- tetragonal CN4Ti8 (P-4m2): r²SCAN D(EF) 0.56 per eV per atom
- orthorhombic MgPdYb (Pnma): r²SCAN ħω_p 3.46 eV, RMS Fermi velocity 3.79 ×10⁵ m/s, ρ0λ product 16.8 ×10⁻¹⁶ Ω m², minimum plasma energy ħω_p 2.99 eV, ωp,max 3.79 eV, product of resistivity and electron mean free path along the most favourable axis 13.8 ×10⁻¹⁶ Ω m²
- orthorhombic PdPtSn4Sr2 (Amm2): r²SCAN reflectance at 450 nm 47 %, reflectance at 550 nm 45 %, reflectance at 633 nm 45 %, reflectance at 650 nm 45 %
- hexagonal AlLa3Se7Ti (P63): r2SCAN+rVV10 electron density-of-states effective mass 4.0 m_0, conduction-band effective DOS at 300 K 2e+20 per cm³, CB1–CB2 separation within the CBM spin channel 0.46 eV, separation between the spin-up and spin-down conduction band minima 0.36 eV, valence-band hole effective mass 1.9 m_0, m*_DOS,h 4.1 m_0
- trigonal BaNpS6U (P-31c): r2SCAN+rVV10 formation enthalpy -1.71 eV atom⁻¹
- tetragonal Pt4SiSr2Zn3 (P-4m2): r²SCAN bulk modulus 106 GPa
- triclinic Ga2MgSeTe3 (P1): r2SCAN+rVV10 ΔE(VB1–VB2) 0.02 eV
- orthorhombic CsF6Rb2Ru (Pmmn): r²SCAN opposite-spin valence band edge below the VBM 0.42 eV, opposite-spin conduction band edge above the CBM 1.55 eV